First-principles data

Within r2SCAN, BePt8Ir8Si7(310) surface (F-43m, #216) is found to have a work function of 4.87 eV.
Hf2ScK6Te6Cl3 (P-31m, #162) was studied in r²SCAN+rVV10 (remark: the magnetic order is undecided), where its net magnetic moment equals 0.01 μB/atom.
In7CuNa6Se14 (R3, #146) was studied in r2SCAN, where its theoretical band gap equals 0.84 eV.
BiLa9P6S2 (P-3m1, #164) was studied in r2SCAN, where its theoretical band gap equals 0.00 eV.